Computed values

[r²SCAN] WMo2Ru5 [Fmm2]: mean atoms-in-molecules (AIM) basin volume for W = 13.8 Å^3, mean atoms-in-molecules (AIM) basin volume for Mo = 13.1 Å^3, mean atoms-in-molecules (AIM) basin volume for Ru = 14.9 Å^3
[r²SCAN] Ga2AgLa3 [#123]: single-crystal elastic constant C11 = 76.8 GPa, single-crystal elastic constant C12 = 35.2 GPa, single-crystal elastic constant C13 = 48.1 GPa, single-crystal elastic constant C33 = 74.3 GPa, single-crystal elastic constant C44 = 26.5 GPa, single-crystal elastic constant C66 = 38.7 GPa
[r²SCAN] Rb3Mg2SnF9 [P-3m1]: electron DOS effective mass = 10 m₀, effective density of states for electrons at T = 300 K = 8.1e+20 cm^-3, gap to the next-higher conduction band = 0.20 eV, effective mass of holes = 5.1 m₀, m*_DOS,h = 11 m₀, NV (300 K) = 9.7e+20 cm^-3
[r²SCAN] Ga4IrRh2 [#65]: modulus of rigidity (G) = 67.1 GPa, modulus of elasticity = 180 GPa, Poisson ratio = 0.34, crystal density = 10.8 g/cc, K = 184 GPa, universal elastic anisotropy (AU) = 0.74